crystal	symmetry	system	method	remark	result
wurtzite ZnO	P63mc	Cu on Zn's site next to N on O's site, charge +2, spin 1, about Cs symmetry, nucleus: Zn with 4 O at 1.92 to 2.11 Å, 2.72 Å from the atom with the most spin, mean of 2 alike	PBEsol on HSE06 geometries	-	⁶⁷Zn quadrupolar coupling constant C_Q 32.4 MHz; local spin population from Voronoi analysis 0.016 electrons
IGZO	P2/m, no. 10	substitutional Si impurity at the Ga site next to an interstitial F atom (Si_Ga–F_i), Ga and Zn ordered in rows, charge +1, spin 1/2, about C1 symmetry, nucleus: Zn with 5 O at 1.95 to 2.17 Å, 2.0 Å from the atom with the most spin	hybrid DFT (HSE06)	a lower, rearranged state exists	⁶⁷Zn quadrupolar coupling constant C_Q -22.9 MHz; nuclear quadrupole coupling asymmetry η 0.66; local spin population from Voronoi analysis -0.004 electrons; local s-channel spin population (PAW-sphere projection) -0.006 electrons; atomic p spin population ρ_p (PAW sphere) -0.006 electrons; d-orbital spin population in the atom's PAW sphere 0.007 electrons